formula, space group, system, method, result
Pt2GaGe3, Pn-3m, (111) surface, r2SCAN meta-GGA, specific surface energy 0.74 J/m2
CdZnSn2N4, Pc, -, r2SCAN+rVV10, formation energy from the elements -0.04 eV atom⁻¹
Na2HfGeO5, Cmc21, -, r2SCAN+rVV10, cell volume per atom 12.9 A^3/atom
Rb4SeS3, P31m, -, r2SCAN+rVV10, net magnetic moment μ 0.00 μ_B/atom